DFT results

At the AMSET without the carriers' screening of phonons (r²SCAN's bands fitted to HSE06's, with spin-orbit coupling) level, Ba2CuScO4 in P4/mmm shows an AMSET electron drift mobility at T = 600 K of 2 cm²/Vs, an AMSET-calculated power factor (PF) at 600 K, maximised over electron concentration of 3.1 μW/(cm K²), an AMSET-predicted Seebeck coefficient α at 600 K for 10¹⁹ cm⁻³ electron doping of -471 μV/K, a peak n-type ZT at 600 K with an assumed lattice thermal conductivity of 0.16, an AMSET electron mobility along the second-best axis at 600 K of 2 cm²/Vs and an electron POP scattering rate at 600 K (undoped crystal) of 615.3 per ps.